Be on Al's site in α-Al2O3 [R-3c] (charge +2, spin 3/2, about C3 symmetry, nucleus: Al with 6 O at 1.85 to 1.97 Å, 3.41 Å from the atom with the most spin, mean of 3 alike) was studied in HSE06 hybrid DFT (remark: the isotropic part lacks core polarization), where its ²⁷Al isotropic hyperfine coupling constant equals -1.63 MHz and its ²⁷Al dipolar hyperfine coupling b (A∥ = a_iso + 2b) equals 0.21 MHz.
Within HSE06 hybrid DFT, Al-site Co (Co_Al) in wurtzite aluminum nitride [P63mc] (charge 0, spin 2, about Cs symmetry, nucleus: Al with 4 N at 1.88 to 1.90 Å, 3.13 Å from the atom with the most spin, mean of 2 alike) (remark: the isotropic part lacks core polarization) is found to have a ²⁷Al isotropic hyperfine coupling constant of 1.06 MHz and a ²⁷Al dipolar hyperfine coupling b (A∥ = a_iso + 2b) of 0.62 MHz.